K4CeAc3S8 (R-3m)
functional: r2SCAN+rVV10
calculated E_gap: 1.05 eV

C11H15NO4 (P2_1)
functional: HSE06 hybrid DFT
calculated E_gap: 4.47 eV

K4GeO3(NH2)2 (P2_1/c)
functional: HSE06 hybrid DFT
calculated E_gap: 4.03 eV

Ag2SnSe2 (R-3m)
functional: HSE06 hybrid DFT
calculated E_gap: 0.00 eV

CsTl4Sb2 (Cmmm)
functional: r2SCAN+rVV10
calculated E_gap: 0.00 eV

Pd4Ge3Si (Pm)
functional: r2SCAN meta-GGA
calculated E_gap: 0.00 eV

BaCr2S4 (Pmmn)
functional: HSE06 hybrid DFT
calculated E_gap: 2.48 eV

double perovskite Ba2HoNbO6
functional: HSE06 hybrid DFT
remark: 4f levels left out
calculated E_gap: 4.49 eV

MgMn10N8 (C2/m)
functional: HSE06 hybrid DFT
calculated E_gap: 0.00 eV

MgMn(CO3)2 (R-3)
functional: HSE06 hybrid DFT
calculated E_gap: 5.65 eV

CsRbGeSe3 (C2/m)
functional: HSE06 hybrid DFT
calculated E_gap: 2.53 eV

KNiPaS4 (P-1)
functional: HSE06 hybrid DFT
calculated E_gap: 2.14 eV

RbCuGaF6 (C2)
functional: r2SCAN meta-GGA
calculated E_gap: 1.31 eV

CdNi4O8 (R-3m)
functional: HSE06 hybrid DFT
calculated E_gap: 1.39 eV

Tl2HgUBr8 (P2/m)
functional: r2SCAN+U
calculated E_gap: 1.54 eV

FrK4Br5 (Immm)
functional: HSE06 hybrid DFT
calculated E_gap: 5.23 eV

RaYb2F8 (C2/m)
functional: HSE06 hybrid DFT
calculated E_gap: 6.39 eV

YbH2 (Pnma)
functional: HSE06 hybrid DFT
calculated E_gap: 1.82 eV

Tl2MnCl2F2 (I4/mmm)
functional: HSE06 hybrid DFT
calculated E_gap: 4.10 eV

Ti2CoPt (P4/mmm)
functional: r2SCAN meta-GGA
calculated E_gap: 0.00 eV

Zn2Sn2SbP3 (C2)
functional: GW (G₀W₀@r2SCAN)
calculated E_gap: 1.07 eV

Y2NiP2 (P6_3/mmc)
functional: r2SCAN meta-GGA
calculated E_gap: 0.00 eV

Ca2PdAs2 (C2/m)
functional: HSE06 hybrid DFT
calculated E_gap: 0.00 eV

ZnMnIn4Se8 (P-4)
functional: HSE06 hybrid DFT
calculated E_gap: 1.99 eV